[r²SCAN+U] W11MoO36 (Pmmm): net magnetization = 0.0 Bohr magnetons per atom
[r2SCAN] Y3RuAl3Si2 (P-62m): density = 4.80 g/cc, energy relative to competing phases = -18 meV/atom, cohesion energy = 5.12 eV/atom, total density of states (TDOS) at E_F = 0.31 per eV per atom
[r2SCAN] ScPO4 (C2221): density = 1.80 g/cc, energy relative to competing phases = 154 meV/atom, cohesion energy = 6.12 eV/atom; vs experiment: ScPO4 (tetragonal, I41/amd): density 3.7 g/cm³
[r²SCAN+D4] HgAs2 (P-3m1): average volume per atom = 27 Å^3/atom